Calculated properties

Sc39N34 (P-3m1); r²SCAN; average net Bader charge per Sc atom 1.75 e; average net Bader charge per N atom -1.91 e